Computed values

| Crystal | Space group | Theory | Result |
|---|---|---|---|
| trigonal CsTlCeCl6 | #163 | r²SCAN+rVV10 | mean Bader atomic volume of cesium 38.9 Å^3; mean Bader atomic volume of thallium 33.1 Å^3; mean Bader atomic volume of cerium 17.7 Å^3; mean Bader atomic volume of chlorine 36.0 Å^3 |
| orthorhombic CdBe2Se3 | #43 | r²SCAN | mean Bader atomic volume of cadmium 20.4 Å^3; mean Bader atomic volume of beryllium 2.5 Å^3; mean Bader atomic volume of selenium 32.5 Å^3 |
| monoclinic La3Cu4Ga7 | #12 | r²SCAN | mean Bader atomic volume of lanthanum 21.6 Å^3; mean Bader atomic volume of copper 16.5 Å^3; mean Bader atomic volume of gallium 19.2 Å^3 |
| triclinic Y2As4O9 | #2 | r²SCAN | mean Bader atomic volume of yttrium 12.3 Å^3; mean Bader atomic volume of arsenic 18.0 Å^3; mean Bader atomic volume of oxygen 13.9 Å^3 |
| ZnNpF6 | Fm-3m | r²SCAN+U | mean Bader atomic volume of zinc 8.4 Å^3; mean Bader atomic volume of neptunium 17.1 Å^3; mean Bader atomic volume of fluorine 16.8 Å^3 |
| trigonal ScHfCu2Ge2 | #156 | r²SCAN | mean Bader atomic volume of scandium 11.0 Å^3; mean Bader atomic volume of hafnium 14.6 Å^3; mean Bader atomic volume of copper 14.8 Å^3; mean Bader atomic volume of germanium 20.6 Å^3 |
| Cr3FePd12 | P4/mmm | r²SCAN | mean Bader atomic volume of chromium 10.7 Å^3; mean Bader atomic volume of iron 10.7 Å^3; mean Bader atomic volume of palladium 16.0 Å^3 |
| tetragonal CaAuZnGe2 | #119 | r²SCAN | mean Bader atomic volume of calcium 14.3 Å^3; mean Bader atomic volume of gold 24.7 Å^3; mean Bader atomic volume of zinc 15.3 Å^3; mean Bader atomic volume of germanium 21.8 Å^3 |
| orthorhombic Ca2Co(CN)2 | #72 | r²SCAN | mean Bader atomic volume of calcium 12.2 Å^3; mean Bader atomic volume of cobalt 12.4 Å^3; mean Bader atomic volume of carbon 9.9 Å^3; mean Bader atomic volume of nitrogen 15.4 Å^3 |
| cubic HfNiCuIn | #216 | r²SCAN | mean Bader atomic volume of hafnium 14.0 Å^3; mean Bader atomic volume of nickel 15.7 Å^3; mean Bader atomic volume of copper 14.7 Å^3; mean Bader atomic volume of indium 17.7 Å^3 |
| Ca3Cu2Sn3 | Cmcm | r²SCAN | mean Bader atomic volume of calcium 15.1 Å^3; mean Bader atomic volume of copper 21.2 Å^3; mean Bader atomic volume of tin 34.9 Å^3 |
| BaBiTeO6 | P312 | r²SCAN | mean Bader atomic volume of barium 26.7 Å^3; mean Bader atomic volume of bismuth 16.4 Å^3; mean Bader atomic volume of tellurium 8.8 Å^3; mean Bader atomic volume of oxygen 16.9 Å^3 |
| triclinic AuSe6Cl2 | #2 | r²SCAN+rVV10 | mean Bader atomic volume of gold 22.3 Å^3; mean Bader atomic volume of selenium 26.4 Å^3; mean Bader atomic volume of chlorine 28.0 Å^3 |
| monoclinic AgMn(PO4)2 | #12 | r²SCAN+U | mean Bader atomic volume of silver 15.7 Å^3; mean Bader atomic volume of manganese 6.5 Å^3; mean Bader atomic volume of phosphorus 2.9 Å^3; mean Bader atomic volume of oxygen 13.8 Å^3 |
| orthorhombic LaAuGa | #62 | r²SCAN | mean Bader atomic volume of lanthanum 22.3 Å^3; mean Bader atomic volume of gold 28.0 Å^3; mean Bader atomic volume of gallium 19.7 Å^3 |
| tetragonal Sr2Rh4GaGe3 | #115 | r²SCAN | mean Bader atomic volume of strontium 17.3 Å^3; mean Bader atomic volume of rhodium 21.2 Å^3; mean Bader atomic volume of gallium 15.2 Å^3; mean Bader atomic volume of germanium 17.5 Å^3 |